1. TiSe$_3$ (Cmcm, #63), under biaxial strain of +2.4% in the (010) plane, other dimensions fixed: HSE06+D3(BJ) theoretical E$_g$ 0.55 eV